1. YbNi2Si2 (I4/mmm, No. 139): MACE-MPA-0 (machine-learned potential) (remark: without LO-TO splitting) top zone-centre optical mode 341 cm⁻¹
2. KRhO2 (P-3m1, No. 164): r2SCAN meta-GGA (remark: without LO-TO splitting) top zone-centre optical mode 508 cm⁻¹
3. Mg3Mn2FePt6 (Cmmm, No. 65): r2SCAN meta-GGA (remark: not the ground state) heat of formation -0.73 eV atom⁻¹
4. BiAlPAs (P-4m2, No. 115): rMS-RPBEl DOS near E_F (about ±0.2 eV) 0.166 states/eV per atom
5. SrAl2C2 (P-3m1, No. 164), biaxially strained by +1.6% in the (0001) plane: WC strain-induced change in total energy 6.414 meV per atom, average of the two in-plane principal stresses (tension taken as positive) 4.377 GPa
6. NaAuBaTe2 (P2/c, No. 13): PET-OMat-S (machine-learned potential) V/N 37.0 A^3/atom
7. LaAuO (P4/nmm, No. 129): DFT-LDA minimum optical phonon frequency ω_min at the Γ point (imaginary modes negative) 49.87 cm⁻¹
8. MgAgAl4 (C2/m, No. 12), biaxially strained by +1.6% in the (001) plane: r2SCAN meta-GGA DOS near E_F (about ±0.2 eV) 0.348 states/eV per atom, average of the two in-plane principal stresses (tension taken as positive) 1.343 GPa
9. ordered Cd0.4Zn0.6 (P-3m1, No. 164): PET-MAD-S 1.6 (machine-learned potential) minimum optical phonon frequency ω_min at the Γ point (imaginary modes negative) 16.68 cm⁻¹
10. Ti5W4 (P-3m1): DFT (PBEsol) V/N 15.8 A^3/atom
11. Fe5Al3 (Im-3m, No. 229): HSE06 hybrid DFT V/N 13.1 A^3/atom
12. Ba3Au2Zn2As4 (P-3m1, No. 164), uniaxial strain ε = +1.5% along [1-100]: BEEF-vdW (remark: without LO-TO splitting) top zone-centre optical mode 190 cm⁻¹
13. LaBiAl2O6 (R3, No. 146): DFT-LDA computed direct gap E_g,dir 3.251 eV
14. BaSrSnGe (Amm2): MS-B86bl DOS near E_F (about ±0.2 eV) 0.325 states/eV per atom, mean Fermi velocity ⟨v_F⟩ 4.373 10⁵ m/s
15. Cd5MgSSe5 (R3, No. 146): HSE06 hybrid DFT minimum optical phonon frequency ω_min at the Γ point (imaginary modes negative) 39.37 cm⁻¹
16. MnPd2Pb (Fm-3m, No. 225), in the MnPd2Sn lattice: DFT (PBEsol) minimum optical phonon frequency ω_min at the Γ point (imaginary modes negative) 116.2 cm⁻¹